{"formula": "KAsTe2", "sg": "No. 166", "xc": "r2SCAN+rVV10", "lowest optical vibration at Γ [cm⁻¹]": 64, "highest vibration at Γ, with the longitudinal shift [cm⁻¹]": 194}
{"formula": "Zr2NbMoC4", "sg": "No. 187", "xc": "DFT (r2SCAN)", "net moment [μB/atom]": 0.00}
{"formula": "Th2SiP", "sg": "R-3m", "xc": "DFT (r2SCAN)", "least plasma energy over polarisations [eV]": 4.00, "share of sunlight that a flat surface absorbs [%]": 57, "plasmonic quality −ε1/ε2 at 633 nm": 0.00, "reflectance at 633 nm [%]": 39, "transmittance of daylight through a film 10 nm thick [%]": 37, "contrast of the reflectance between polarisations at 633 nm [points]": 1}
{"formula": "TlTeO2F", "sg": "No. 8", "xc": "DD-r2SCANH with spin-orbit coupling", "excess of the least direct gap over the band gap by DD-r2SCANH [eV]": 0.63}
{"formula": "RbY2F7", "sg": "Cmmm", "xc": "TASK", "calculated band gap [eV]": 9.79}
{"formula": "melilite-type Ca2BeSi2O7", "xc": "DFT (r2SCAN)", "energy of formation [eV/atom]": -3.24}
{"formula": "Tl2TiF6", "sg": "No. 164", "xc": "DFT (r2SCAN)", "static permittivity": 24.1}
{"formula": "h-ZrRuP", "sg": "P-62m", "xc": "DFT (r2SCAN)", "density [g/cm³]": 8.12, "cohesive energy [eV/atom]": 6.32, "states at Fermi level [per eV per atom]": 0.751}